{"compound": "lead hafnium oxide", "space_group": "Pnma, orthorhombic", "method": "PBEsol", "energy difference ΔE with respect to the Pm-3m phase [meV/atom]": -32.96}
{"compound": "tetragonal barium metatitanate", "space_group": "P4mm, tetragonal", "method": "revPBE", "remark": "doubtful: it includes the strain energy of another functional's geometry", "energy difference ΔE with respect to the Pm-3m phase [meV/atom]": -16.99}
{"compound": "rhombohedral elemental antimony", "method": "PBE", "remark": "doubtful: it includes the strain energy of another functional's geometry", "energy difference ΔE with respect to the Pm-3m phase [meV/atom]": -67.57}
{"compound": "PbTiO3", "space_group": "P4/mbm", "method": "PBE", "energy difference ΔE with respect to the Pm-3m phase [meV/atom]": 0.00}
{"compound": "PbZrO3", "space_group": "P4mm", "method": "SevenNet-0 (machine-learned potential)", "energy difference ΔE with respect to the Pm-3m phase [meV/atom]": -46.92}